Simulation summary

Crystal  Space group  Method  Calculated band gap [eV]
WMo2Ni2  #107  TASK  0.00